We ran r²SCAN+U on tetragonal SrLa2Cr2O7 (I4/mmm, #139) (remark: has imaginary modes) and found that its lowest phonon frequency ω_min (imaginary shown as negative) is -36 cm-1, its high-frequency edge of the phonon DOS is 780 cm-1 and its highest long-wavelength LO phonon frequency ωLO is 752 cm-1.